CaScAu2Ga2 in P-3m1 by DFT (r2SCAN) -> interband ε$_{2}$ at 0.5 eV 17, interband ε$_{2}$ at 0.75 eV 17, interband ε$_{2}$ at 1 eV 15, interband ε$_{2}$ at 1.25 eV 11, interband ε$_{2}$ at 1.5 eV 15, interband ε$_{2}$ at 2 eV 19
trigonal CrTeSe in P3m1 by r2SCAN+rVV10 -> interband ε$_{2}$ at 0.5 eV 17, interband ε$_{2}$ at 0.75 eV 12, interband ε$_{2}$ at 1 eV 10, interband ε$_{2}$ at 1.25 eV 14, interband ε$_{2}$ at 1.5 eV 10, interband ε$_{2}$ at 2 eV 6.3
tetragonal ZrIn$_{2}$Al in I$\bar{4}$m2 by DFT (r2SCAN) -> interband ε$_{2}$ at 0.5 eV 18, interband ε$_{2}$ at 0.75 eV 17, interband ε$_{2}$ at 1 eV 11, interband ε$_{2}$ at 1.25 eV 13, interband ε$_{2}$ at 1.5 eV 18, interband ε$_{2}$ at 2 eV 23
NiSnGe in F-43m by DFT (r2SCAN) -> interband ε$_{2}$ at 0.5 eV 27, interband ε$_{2}$ at 0.75 eV 20, interband ε$_{2}$ at 1 eV 19, interband ε$_{2}$ at 1.25 eV 19, interband ε$_{2}$ at 1.5 eV 26, interband ε$_{2}$ at 2 eV 40
hexagonal ScMgCu in P$\bar{6}$2m by DFT (r2SCAN) -> interband ε$_{2}$ at 3 eV 6.4, interband ε$_{2}$ at 5 eV 6.1
B2 ZrRu in Pm$\bar{3}$m by DFT (r2SCAN) -> interband ε$_{2}$ at 0.5 eV 23, interband ε$_{2}$ at 0.75 eV 40, interband ε$_{2}$ at 1 eV 27, interband ε$_{2}$ at 1.25 eV 25, interband ε$_{2}$ at 1.5 eV 25, interband ε$_{2}$ at 2 eV 22
orthorhombic La$_{2}$MgNi$_{2}$ in Cmmm by DFT (r2SCAN) -> interband ε$_{2}$ at 0.5 eV 53, interband ε$_{2}$ at 0.75 eV 47, interband ε$_{2}$ at 1 eV 32, interband ε$_{2}$ at 1.25 eV 28, interband ε$_{2}$ at 1.5 eV 29, interband ε$_{2}$ at 2 eV 17
cubic Laves phase ScFe$_{2}$ by DFT (r2SCAN) -> interband ε$_{2}$ at 0.5 eV 46, interband ε$_{2}$ at 0.75 eV 45, interband ε$_{2}$ at 1 eV 41, interband ε$_{2}$ at 1.25 eV 27, interband ε$_{2}$ at 1.5 eV 26, interband ε$_{2}$ at 2 eV 26
rhombohedral CeIr$_{3}$ in R$\bar{3}$m by DFT (r2SCAN) -> interband ε$_{2}$ at 0.5 eV 100, interband ε$_{2}$ at 0.75 eV 83, interband ε$_{2}$ at 1 eV 74, interband ε$_{2}$ at 1.25 eV 61, interband ε$_{2}$ at 1.5 eV 50, interband ε$_{2}$ at 2 eV 33
InSn in Cmmm by DFT (r2SCAN) -> interband ε$_{2}$ at 0.5 eV 59, interband ε$_{2}$ at 0.75 eV 35, interband ε$_{2}$ at 1 eV 30, interband ε$_{2}$ at 1.25 eV 34, interband ε$_{2}$ at 1.5 eV 35, interband ε$_{2}$ at 2 eV 29
orthorhombic Ba$_{4}$Cu$_{3}$Al in Pmm2 by DFT (r2SCAN) -> interband ε$_{2}$ at 3 eV 7.9, interband ε$_{2}$ at 5 eV 3.2
hexagonal SrY$_{2}$Ga$_{6}$ in P6/mmm by DFT (r2SCAN) -> interband ε$_{2}$ at 3 eV 12, interband ε$_{2}$ at 5 eV 8.2